Computed values

compound, symmetry, system, method, remark, result
1T'-MoTe2, -, -, optPBE-vdW, -, density of states within about 0.4 eV of the Fermi energy 0.362 states/eV per atom
C22H8NiO6S12, "P2_1/c, #14", at 1.5 GPa, MACE-MPA-0+D3(BJ) (machine-learned potential), without LO-TO splitting, highest-frequency Γ mode without LO–TO splitting 3237 cm-1